Computed values

When monoclinic Sr3Ca2Pt2 (space group No. 15) is calculated with DFT (r2SCAN), the calculated band gap is 0.00 eV.
We ran DFT (r2SCAN) on orthorhombic ordered Na0.5Li0.5CeS2 (space group No. 74) and found that its calculated band gap is 0.49 eV.